Calculated properties

a-InZnO (In:Zn = 1:2), Zn atom (bonded to 4 O at 1.92 to 2.02 Å), defect-free, quenched sample 6 / r²SCAN (remark: such values missed their lab check; a learned potential made the glass) / ⁶⁷Zn C_Q -15.5 MHz / EFG asymmetry parameter η 0.58
amorphous In-Zn oxide (In:Zn = 1:5), Zn atom (bonded to 4 O; 3.50 Å from the defect) at an O vacancy holding one H (charge -1; as H on metal; the missing O was bonded to 4 Zn; nearest metals Zn at 1.7 Å, Zn at 1.8 Å, Zn at 1.9 Å, Zn at 2.1 Å and Zn at 3.2 Å) / LAK on r²SCAN geometries (remark: such values missed their lab check; a learned potential made the glass; it may ionize in a larger cell; metals trap two of the electrons, and in HSE06 such forms are almost never as stable as charge +1; the sign means little, as η is near 1) / ⁶⁷Zn C_Q 12.9 MHz
amorphous Ga-Zn oxide (Ga:Zn = 1:5), Zn atom (bonded to 3 O; 2.42 Å from the defect) at interstitial H (charge -1; as a hydroxyl; nearest metals Zn at 2.3 Å, Zn at 2.3 Å, Zn at 2.4 Å, Zn at 2.4 Å and Zn at 2.5 Å) / HSE06 on r²SCAN geometries (remark: such values missed their lab check; a learned potential made the glass; it may ionize in a larger cell; metals trap two of the electrons, and in HSE06 such forms are almost never as stable as charge +1; includes a lasting rearrangement of the glass) / ⁶⁷Zn C_Q -24.6 MHz
amorphous indium gallium zinc oxide with an atomic ratio of In:Ga:Zn = 1:4:1, Zn atom (bonded to 5 O; 3.78 Å from the defect) at interstitial H (charge -1; as a hydroxyl; nearest metals Ga at 2.5 Å, In at 2.7 Å, In at 2.8 Å, In at 3.2 Å and Ga at 3.2 Å) / r²SCAN (remark: such values missed their lab check; a learned potential made the glass; metals trap two of the electrons, and in HSE06 such forms are almost never as stable as charge +1) / ⁶⁷Zn C_Q -29.1 MHz / EFG asymmetry parameter η 0.42
amorphous Ga-Zn oxide (Ga:Zn = 1:1), Zn atom (bonded to 4 O at 1.90 to 2.09 Å), defect-free, quenched sample 6 / r²SCAN (remark: such values missed their lab check; a learned potential made the glass) / ⁶⁷Zn C_Q 19.2 MHz / EFG asymmetry parameter η 0.73